Simulation summary

When the (0001) surface of CsIrGe (space group P63/mmc) is calculated with r2SCAN meta-GGA, the surface energy is 0.35 J/m².
When the (201) surface of PaON (space group P4/nmm) is calculated with r2SCAN meta-GGA, the surface energy is 1.34 J/m².